When tetragonal Ba3Sc2V2As2O5 (No. 139) is calculated with r2SCAN, the magnetic moment is 0.0 μB/atom.

We ran r2SCAN on orthorhombic Cr14Ni3Al4B14 (No. 65) and found that its magnetic moment is 0.0 μB/atom.

We ran r2SCAN+rVV10 on cubic SnS (stannous sulfide) (No. 198) and found that its magnetic moment is 0.0 μB/atom.

When tetragonal LuVGe (No. 139) is calculated with r2SCAN, the magnetic moment is 0.0 μB/atom.

When γ-trititanium pentaoxide (No. 15) is calculated with r2SCAN+U (remark: the magnetic order is undecided), the magnetic moment is 0.2 μB/atom.

When monoclinic MnWO4(SeO3) (No. 14) is calculated with HSE06+D3 (remark: the magnetic order is undecided), the magnetic moment is 0.3 μB/atom.

We ran r2SCAN on orthorhombic TaFeB (No. 62) and found that its magnetic moment is 0.6 μB/atom.

We ran PBEsol on monoclinic Ba10Ir3O18(O2) (No. 5) and found that its magnetic moment is 0.0 μB/atom.

When CaPtAl2 (Cmcm) is calculated with r2SCAN, the magnetic moment is 0.0 μB/atom.

When tetragonal YVO4 (yttrium vanadate) (No. 125) is calculated with r2SCAN, the magnetic moment is 0.0 μB/atom.

When rhombohedral Mn2Rh3O8H (No. 166) is calculated with r2SCAN (remark: the magnetic order is undecided), the magnetic moment is 0.0 μB/atom.

When orthorhombic Y3NTe3 (No. 44) is calculated with r2SCAN+rVV10, the magnetic moment is 0.0 μB/atom.

When HfSn2 (P4/mmm) is calculated with r2SCAN, the magnetic moment is 0.0 μB/atom.

We ran r2SCAN+rVV10 on InSbSiSe5 (P-1) and found that its magnetic moment is 0.0 μB/atom.

We ran r2SCAN on monoclinic MgAl2SiO6 (No. 14) and found that its magnetic moment is 0.0 μB/atom.

We ran r2SCAN on BaCaPtAs2 (Cmc21) and found that its magnetic moment is 0.0 μB/atom.